Calculated properties

alpha-quartz silica (P3221), Cr at the Si position (CrSi), charge 0, spin 1, about C2 symmetry, nucleus: O with 2 Si at 1.61 Å, 3.53 Å from the atom with the most spin, mean of 2 alike
functional: r²SCAN on HSE06 geometries
remark: in a test radical the isotropic part was over 25% off the all-electron value
¹⁷O hyperfine coupling (Axx + Ayy + Azz)/3: -0.78 MHz
electron–nuclear dipolar coupling constant T for ¹⁷O (A∥ = A_iso + 2T): -0.27 MHz

monoclinic hafnium oxide, oxygen divacancy (VO–VO), charge -3, spin 1/2, on the O site with 4 Hf at a mean 2.20 Å and the O site with 4 Hf at a mean 2.20 Å, about Ci symmetry, nucleus: O with 3 Hf at 2.03 to 2.12 Å, 5.14 Å from the atom with the most spin, mean of 2 alike
functional: PBEsol on HSE06 geometries
¹⁷O hyperfine coupling (Axx + Ayy + Azz)/3: -1.38 MHz
electron–nuclear dipolar coupling constant T for ¹⁷O (A∥ = A_iso + 2T): -0.51 MHz
oxygen-17 quadrupole coupling constant (QCC): -0.90 MHz
net spin within the atom's Voronoi cell: 0.005 electrons